## Ti3Si [I4/mmm]
DFT (r2SCAN) results
elastic constant (C11): 190 GPa
elastic constant (C12): 141 GPa
elastic constant (C13): 85.1 GPa
elastic constant (C33): 241 GPa
elastic constant (C44): 103 GPa
elastic constant (C66): 130 GPa

## Mg$_{3}$Ge$_{6}$P$_{8}$ [P4$_{3}$32, No. 212]
DFT (r2SCAN) results
elastic constant (C11): 84.0 GPa
elastic constant (C12): 35.7 GPa
elastic constant (C44): 38.7 GPa

## Ti$_{2}$MoB$_{6}$ [P6/mmm, No. 191]
DFT (r2SCAN) results
elastic constant (C11): 657 GPa
elastic constant (C12): 102 GPa
elastic constant (C13): 146 GPa
elastic constant (C33): 457 GPa
elastic constant (C44): 243 GPa

## BaAu10Bi [Pmmm]
DFT (r2SCAN) results
elastic constant (C44): 17.4 GPa
elastic constant (C55): 27.6 GPa
elastic constant (C66): 30.1 GPa

## Mg$_{2}$Al$_{2}$Po$_{5}$ [P$\bar{3}$m1, No. 164]
r2SCAN+rVV10 results
elastic constant (C11): 61.6 GPa
elastic constant (C12): 25.8 GPa
elastic constant (C13): 13.4 GPa
elastic constant (C33): 46.3 GPa
elastic constant (C44): 11.0 GPa
elastic constant (C14): 1.4 GPa

## Mg$_{6}$AgAl [I4/mmm, No. 139]
DFT (r2SCAN) results
elastic constant (C11): 73.7 GPa
elastic constant (C12): 21.7 GPa
elastic constant (C13): 44.8 GPa
elastic constant (C33): 55.9 GPa
elastic constant (C44): 31.6 GPa
elastic constant (C66): 26.2 GPa

## CrNb$_{2}$Te$_{4}$ [C2/m, No. 12]
DFT (r2SCAN) results
elastic constant (C44): 43.0 GPa
elastic constant (C55): 27.8 GPa
elastic constant (C66): 27.6 GPa
elastic constant (C15): -10.3 GPa
elastic constant (C25): 13.0 GPa
elastic constant (C35): -0.2 GPa

## Ba$_{2}$Y$_{3}$Si$_{2}$O$_{8}$F$_{5}$ [Pba2, No. 32]
DFT (r2SCAN) results
elastic constant (C44): 46.6 GPa
elastic constant (C55): 43.0 GPa
elastic constant (C66): 54.1 GPa

## TiSnAs [P4/nmm]
DFT (r2SCAN) results
elastic constant (C11): 124 GPa
elastic constant (C12): 75.4 GPa
elastic constant (C13): 21.3 GPa
elastic constant (C33): 102 GPa
elastic constant (C44): 35.2 GPa
elastic constant (C66): 56.3 GPa

## BaNiZnGa$_{2}$ [P4/mmm, No. 123]
DFT (r2SCAN) results
elastic constant (C11): 156 GPa
elastic constant (C12): 21.8 GPa
elastic constant (C13): 19.5 GPa
elastic constant (C33): 147 GPa
elastic constant (C44): 24.7 GPa
elastic constant (C66): 27.4 GPa

## La$_{4}$Pt$_{2}$Au$_{3}$ [P$\bar{3}$m1, No. 164]
DFT (r2SCAN) results
elastic constant (C11): 127 GPa
elastic constant (C12): 81.8 GPa
elastic constant (C13): 64.1 GPa
elastic constant (C33): 62.4 GPa
elastic constant (C44): 21.7 GPa
elastic constant (C14): 3.8 GPa

## Zr$_{3}$GaCN [P$\bar{3}$m1, No. 164]
DFT (r2SCAN) results
elastic constant (C11): 321 GPa
elastic constant (C12): 91.0 GPa
elastic constant (C13): 99.5 GPa
elastic constant (C33): 274 GPa
elastic constant (C44): 111 GPa
elastic constant (C14): 5.2 GPa